DFT results

MgCd2Zn3S6 (space group P31m)
functional: DFT-LDA
remark: doubtful: it includes the strain energy of another functional's geometry
mixing enthalpy with respect to P3m1 MgZnS2 and P3m1 CdZnS2: -1.856 meV per atom